DFT results

MnPd2Ga (space group P4/mmm), Ag substituting for Pd, 1 in 16 by DFT (PBEsol) → a-axis lattice constant 3.962 angstrom, c-axis lattice parameter 3.638 angstrom, average distance from the dopant site to its 12 nearest neighbors 2.752 angstrom, change in average atomic volume 0.485 %
Re<sub>2</sub>STe<sub>3</sub> (space group P-1) by HSE06+D3 → a-axis lattice constant 6.835 angstrom, lattice parameter b 6.986 angstrom, c-axis lattice parameter 7.016 angstrom, D<sub>calc</sub> 9.278 g/cc, average distance from each atom to its closest neighbor 2.491 angstrom, average layer-to-layer distance 6.710 angstrom
Ca<sub>2</sub>Rh<sub>4</sub>InSb<sub>3</sub> (space group C222) by DFT (r2SCAN) → a-axis lattice constant 6.167 angstrom, lattice parameter b 6.171 angstrom, c-axis lattice parameter 11.04 angstrom
LiVSe2 (space group R3m), Sn substituting for V, 1 in 7 by DFT (r2SCAN) → a-axis lattice constant 3.647 angstrom, c-axis lattice parameter 20.00 angstrom, average distance from the dopant site to its 6 nearest neighbors 2.822 angstrom, change in average atomic volume 13.22 %
NaAuI<sub>4</sub>O<sub>12</sub> (space group P1), point defect W<sub>I</sub> (site 2 of 4), 1 in every 8 substituted by hybrid DFT (HSE06) → a-axis lattice constant 5.713 angstrom, lattice parameter b 7.937 angstrom, c-axis lattice parameter 7.937 angstrom, average distance from the dopant site to its 3 nearest neighbors 1.757 angstrom, change in average atomic volume 3.162 %
Mg<sub>3</sub>V<sub>2</sub>O<sub>8</sub> (space group R-3m), point defect Nb<sub>V</sub>, 1 in every 4 substituted by DFT (r2SCAN) → a-axis lattice constant 6.020 angstrom, c-axis lattice parameter 13.92 angstrom, average distance from the dopant site to its 4 nearest neighbors 1.855 angstrom, change in average atomic volume 2.372 %
NbPd<sub>2</sub>Al<sub>3</sub> (space group P4/mmm), vanadium substituting for niobium, 1 in every 4 substituted by DFT (r2SCAN) → a-axis lattice constant 2.925 angstrom, c-axis lattice parameter 10.40 angstrom, average distance from the dopant site to its 12 nearest neighbors 2.848 angstrom, change in average atomic volume -1.194 %
HfTaC2 (space group R-3m) by DFT (r2SCAN) → a-axis lattice constant 3.207 angstrom, c-axis lattice parameter 15.78 angstrom
Co3PtAl4 (space group P4/mmm), Ir substituting for Co (site 3 of 3), 1 in 12 by DFT (r2SCAN) → a-axis lattice constant 3.985 angstrom, c-axis lattice parameter 6.172 angstrom, average distance from the dopant site to its 8 nearest neighbors 2.515 angstrom, change in average atomic volume 1.420 %
zircon-type YbVO<sub>4</sub>, point defect Hf<sub>Yb</sub>, 1 in every 6 substituted by DFT (PBEsol) → a-axis lattice constant 6.946 angstrom, c-axis lattice parameter 6.164 angstrom, average distance from the dopant site to its 8 nearest neighbors 2.210 angstrom, change in average atomic volume -1.515 %
CsTlBr<sub>2</sub> (space group R-3m), point defect Te<sub>Br</sub>, 1 in every 14 substituted by DFT (r2SCAN) → a-axis lattice constant 4.947 angstrom, c-axis lattice parameter 24.28 angstrom, average distance from the dopant site to its 6 nearest neighbors 3.561 angstrom, change in average atomic volume 0.439 %
GeSi<sub>2</sub>N<sub>4</sub> (space group P2<sub>1</sub>/m), point defect In<sub>Si</sub> (site 1 of 2), 1 in every 8 substituted by DFT (r2SCAN) → a-axis lattice constant 7.835 angstrom, lattice parameter b 3.016 angstrom, c-axis lattice parameter 7.813 angstrom, average distance from the dopant site to its 4 nearest neighbors 2.030 angstrom, change in average atomic volume 4.823 %
RhCo<sub>5</sub>Al<sub>6</sub> (space group P4/mmm) by DFT (r2SCAN) → a-axis lattice constant 2.854 angstrom, c-axis lattice parameter 17.09 angstrom
Sr<sub>2</sub>Au<sub>3</sub>Sn<sub>4</sub>Ge (space group C222), point defect Cu<sub>Au</sub> (5-fold site), 1 in every 9 substituted by DFT (r2SCAN) → a-axis lattice constant 6.670 angstrom, lattice parameter b 6.699 angstrom, c-axis lattice parameter 11.25 angstrom, average distance from the dopant site to its 5 nearest neighbors 2.646 angstrom, change in average atomic volume -1.215 %
TaNbV2O6 (space group R3), W substituting for V (site 1 of 2), 1 in 8 by DFT (r2SCAN) → a-axis lattice constant 5.061 angstrom, c-axis lattice parameter 14.98 angstrom, average distance from the dopant site to its 6 nearest neighbors 2.135 angstrom, change in average atomic volume -0.130 %
MgZrPdCu (space group F-43m) by DFT (r2SCAN) → a-axis lattice constant 6.448 angstrom
Ge<sub>6</sub>Si<sub>5</sub>C<sub>3</sub> (space group Cm) by DFT (r2SCAN) → a-axis lattice constant 25.69 angstrom, lattice parameter b 3.586 angstrom, c-axis lattice parameter 5.152 angstrom
Pt<sub>7</sub>Ag (space group Fm-3m) by DFT (r2SCAN) → a-axis lattice constant 7.902 angstrom
Cr3Si-type Mo<sub>3</sub>Al, point defect Co<sub>Mo</sub>, Co doping level: 4.17% by DFT (r2SCAN) → a-axis lattice constant 4.931 angstrom, average distance from the dopant site to its 14 nearest neighbors 2.855 angstrom, change in average atomic volume -0.913 %
Ti<sub>2</sub>Fe<sub>3</sub>As<sub>2</sub> (space group R3m) by DFT (r2SCAN) → a-axis lattice constant 4.000 angstrom, c-axis lattice parameter 19.48 angstrom
CaSeO4 (space group Cmce), F substituting for O (site 1 of 3), 1 in 16 by hybrid DFT (HSE06) → a-axis lattice constant 7.257 angstrom, lattice parameter b 14.68 angstrom, c-axis lattice parameter 6.529 angstrom, average distance from the dopant site to its nearest neighbor 2.215 angstrom, change in average atomic volume 3.270 %
Yb<sub>2</sub>FeS<sub>4</sub> (space group I4<sub>1</sub>/amd), point defect Al<sub>Fe</sub>, 1 in every 4 substituted by DFT (PBEsol) → a-axis lattice constant 7.558 angstrom, c-axis lattice parameter 10.69 angstrom, average distance from the dopant site to its 4 nearest neighbors 2.285 angstrom, change in average atomic volume 0.449 %
Fe<sub>4</sub>RhPt (space group P2/m) by DFT (r2SCAN) → a-axis lattice constant 4.120 angstrom, lattice parameter b 4.119 angstrom, c-axis lattice parameter 5.042 angstrom, D<sub>calc</sub> 11.08 g/cc, average distance from each atom to its closest neighbor 2.530 angstrom, average bond length from Rh to its 14 closest atoms 2.752 angstrom
zircon (ZrSiO<sub>4</sub>), point defect B<sub>Si</sub>, 1 in every 8 substituted by hybrid DFT (HSE06) → a-axis lattice constant 6.606 angstrom, c-axis lattice parameter 5.915 angstrom, average distance from the dopant site to its 4 nearest neighbors 1.473 angstrom, change in average atomic volume -1.196 %